We ran LAK on r2SCAN geometries on an H atom (neighbours Zn at 1.61 Å (which has 3 O), In at 2.13 Å (4 O); nearest O at 2.50 and 2.81 Å) at an O vacancy with one H 2.6 Å away (charge 0; as H on metal; the missing O was bonded to 1 Ga and 3 Zn; the metals nearest to the vacant site are Ga at 2.0 Å, Zn at 2.3 Å, Zn at 2.6 Å, Zn at 2.8 Å and Zn at 3.3 Å) in amorphous InGaZnO4 with a low mass density of 5.53 g cm⁻³ (remark: a learned potential made the glass; the structure isn't a minimum in HSE06; it may ionize in a larger cell; this form is never the stable one in HSE06) and found that its l = 0 component of the spin population in the atom's PAW augmentation sphere is 0.006 electrons.